Simulation summary

- bare α-Al2O3(0001) slab, ordered monolayer of the alcohol C4H10O (R-OH → RO* + H*, R = butyl, H* on a surface anion), packing density 3.41 molecules/nm², 2 per supercell: rev-vdW-DF2 (remark: protons moved, so the layer isn't quite the equation's product; a surface atom has sunk, which raises the work function, and another form may be as low) number of gauche defects in the tails 0 per cell, average number of bonds to the surface 1 per molecule, mean bond length between adsorbate O and surface Al 1.81 Å
- clean Cu(111) single-crystal surface, ordered monolayer of the thiol C12H26S (R-SH → RS* + ½ H2, R = dodecyl), packing density 5.21 molecules/nm², 2 per supercell: rev-vdW-DF2 (remark: without the metal adatoms that real thiolates bind) number of gauche defects in the tails 0 per cell, average number of bonds to the surface 3 per molecule, mean bond length between adsorbate S and surface Cu 2.40 Å